First-principles data

compound  symmetry  method  VBM-referenced center of mass of the occupied Cl 3p partial DOS [eV]
trigonal CsYVCl6  P312, trigonal  r2SCAN+U+rVV10  -3.46